ScAl3S4F4 in P3m1 | HSE06+D3 | cell volume per atom: 20.5 A^3/atom
ZrTaCSn in P6_3mc | PBEsol | computed bandgap energy: 0.00 eV
Ti3V2N4 in C2/m, pressure: 4 GPa | PBEsol | cell volume per atom: 9.7 A^3/atom
H6InGaN2F6 in Cm, -2% (001) biaxial strain | mBJ (remark: doubtful) | hole effective mass (harmonic mean over directions): 4.677 m0